DFT results

| Compound | Space group | Case | Theory | Remark | Result |
|---|---|---|---|---|---|
| Pd2NiSn | P4/nmm | - | r2SCAN | - | E$_{form}$ -0.34 eV per atom |
| PtSSi | Pca2$_{1}$ | - | HSE06 | - | volume per atom 16.0 Å³ per atom |
| Ti2Ag | I4/mmm | - | r2SCAN+D3(BJ) | - | density of electronic states g(E) within roughly 0.2 eV on either side of the Fermi level 0.587 states/eV per atom; Fermi-surface average of v$_{F}$ 3.712 10⁵ m/s |
| Ag$_{2}$BaMg$_{2}$Sr | Cmcm | - | LAK | doubtful: it includes the strain energy of another functional's geometry | E$_{form}$ -0.13 eV per atom |
| krypton | Im$\bar{3}$m | P = 2 GPa | HSE06+D3 | - | volume per atom 38.4 Å³ per atom |
| Al$_{6}$IrLa | P4/mmm | - | PBEsol | - | length of lattice vector a 4.272 Å; c lattice constant 8.395 Å; density 5.342 g/cm3; mean NN distance 2.611 Å |
| alpha-tetrathiafulvalene (C6H4S4) | P21/c | +1% biaxial strain in the (001) plane | rVV10 | - | directionally averaged hole effective mass (harmonic mean) 2.220 m_0 |
| AsP$_{2}$Sb$_{3}$Sc$_{6}$ | C2/m | -1.5% (010) biaxial strain | r2SCAN | - | longest center-to-vertex distance in the P coordination polyhedron 2.696 Å; relative change in the (010) interplanar spacing 1.159 % |